Computed values

crystal	symmetry	case	method	longitudinal modulus used as AMSET input [GPa]
ordered NaIn0.5Ga0.5Ge2	#9	temperature: 600, bands: hse06, carriers: holes, doping: 19	strained cells' stresses (r2SCAN)	97
Be3As2	#206	temperature: 900, bands: hse06, carriers: holes, doping: 19	strained cells' stresses (r2SCAN)	170
CaSn2N2	#166	temperature: 600, bands: hse06, carriers: holes, doping: 19	strained cells' stresses (r2SCAN)	63
In6TeO12	#148	temperature: 900, bands: hse06, carriers: electrons, doping: 19	strained cells' stresses (r2SCAN)	258